At the DFT-PBEsol level, the neutral point defect $\mathrm{V_{Si}}$ (site 3 of 13) in GeSi$_{13}$ [No. 160] (42-atom host supercell, Si-rich regime) (remark: doubtful: it includes the strain energy of another functional's geometry) shows a formation energy of 3.50 eV.
At the DFT-PBE level, the neutral point defect $\mathrm{Al_{i}}$ in AlScN$_2$ [No. 156] (36-atom supercell, referenced to the pure elements) (remark: doubtful: it includes the strain energy of another functional's geometry) shows a formation energy of 5.52 eV.
According to DFT-PBE, a neutral Se vacancy in EuY2Se4 [I-42d] (28-atom cell, from the pure elements) has a formation energy of 3.61 eV.
According to SevenNet-l3i5 (machine-learned potential), the neutral point defect $\mathrm{Al_{Mo}}$ in AlFe$_2$Mo [No. 139] (32-atom supercell, referenced to the pure elements) (remark: doubtful) has a formation energy of -1.01 eV.
According to PET-OMAD-S (machine-learned potential), a neutral Ta vacancy in Ta [Im-3m] (32-atom cell, from the pure elements) has a formation energy of 2.96 eV. When Ta (bcc, Im-3m) is measured, the vacancy formation energy is 2.7 eV.
At the DFT-PBE level, the neutral point defect $\mathrm{Te_{i}}$ in Sn$_3$SeTe$_2$ [No. 164] (24-atom supercell, referenced to the pure elements) (remark: doubtful: it includes the strain energy of another functional's geometry) shows a formation energy of 3.31 eV.
According to SevenNet-l3i5 (machine-learned potential), the neutral point defect $\mathrm{V_{Cd}}$ in InCdScO$_4$ [No. 160] (49-atom supercell, referenced to the pure elements) has a formation energy of 3.66 eV.
At the DFT-PBE level, the neutral point defect $\mathrm{V_{Si}}$ (site 2 of 5) in GeSi$_5$N$_8$ [No. 6] (28-atom supercell, referenced to the pure elements) shows a formation energy of 11.25 eV.
According to SevenNet-l3i5 (machine-learned potential), the neutral point defect $\mathrm{V_{Ti}}$ in TiZrN$_2$ [No. 59] (32-atom supercell, referenced to the pure elements) has a formation energy of 3.28 eV.
According to MACE-MPA-0 (machine-learned potential), a neutral O interstitial in SnGe7 [P-43m] (32-atom cell, Ge-rich) (remark: doubtful) has a formation energy of -1.54 eV.
At the PET-OMAD-S (machine-learned potential) level, the neutral point defect $\mathrm{V_{Sn}}$ in Sn$_6$CuAu$_5$ [No. 148] (24-atom supercell, referenced to the pure elements) shows a formation energy of 1.45 eV.
At the DFT-PBEsol level, the neutral point defect $\mathrm{V_{Si}}$ in HfSiC$_2$ [No. 160] (28-atom supercell, referenced to the pure elements) shows a formation energy of 7.07 eV.
According to DFT-PBEsol, the neutral point defect $\mathrm{V_{Na}}$ in ilmenite-type sodium niobate (40-atom supercell, referenced to the pure elements) has a formation energy of 5.14 eV.
According to vdW-DF-cx, the neutral point defect $\mathrm{V_{Hf}}$ in ZrHfS$_4$ [No. 164] (biaxially strained by +1.5% in the (0001) plane, supercell of 24 atoms, pure-element chemical potentials) has a formation energy of 7.48 eV.
According to TPSS, a neutral H interstitial in PdAu [R-3m] (32-atom cell, Au-rich) (remark: doubtful: it includes the strain energy of another functional's geometry) has a formation energy of 0.02 eV.
At the PET-OMat-S (machine-learned potential) level, a neutral S vacancy (site 1 of 6) in Cd2HgS3 [P3m1] (36-atom cell, from the pure elements) shows a formation energy of 1.11 eV.
At the PBE+D3(BJ) level, the neutral point defect $\mathrm{V_{Mo}}$ (site 2 of 2) in Mo$_2$WNbS$_8$ [No. 156] (36-atom supercell, referenced to the pure elements) shows a formation energy of 6.92 eV.
At the DFT (LDA) level, the neutral point defect $\mathrm{Mg_{Zn}}$ (site 1 of 2) in ZnMgO$_2$ [No. 164] (48-atom supercell, referenced to the pure elements) (remark: doubtful: it includes the strain energy of another functional's geometry) shows a formation energy of -2.90 eV.
According to DFT-PBEsol, the neutral point defect $\mathrm{V_{O}}$ (site 1 of 2) in MgSb$_2$O$_6$ (magnesium antimonate) [No. 136] (36-atom supercell, referenced to the pure elements) has a formation energy of 3.66 eV.
According to PET-OMat-S (machine-learned potential), the neutral point defect $\mathrm{Li_{i}}$ in SnSi$_3$ [No. 115] (32-atom host supercell, Si-rich regime) has a formation energy of -0.10 eV.
According to DFT-PBE, the neutral point defect $\mathrm{Cl_{P}}$ in Zr$_2$Ge$_2$PCl [No. 99] (24-atom supercell, referenced to the pure elements) has a formation energy of -0.09 eV.
At the PET-OMAD-S (machine-learned potential) level, the neutral point defect $\mathrm{V_{Te}}$ (site 1 of 3) in a sheet of Sb$_4$SeTe$_5$ (20-atom supercell, referenced to the pure elements) shows a formation energy of 1.38 eV.
According to PET-MAD-S 1.6 (machine-learned potential), the neutral point defect $\mathrm{V_{Sr}}$ (6-fold site) in Hg$_2$Sr$_3$ [No. 127] (30-atom host supercell, Sr-rich regime) has a formation energy of 1.63 eV.
At the DFT-PBEsol level, the neutral point defect $\mathrm{V_{S}}$ in CoSO [No. 156] (27-atom supercell, referenced to the pure elements) (remark: doubtful: it includes the strain energy of another functional's geometry) shows a formation energy of 1.00 eV.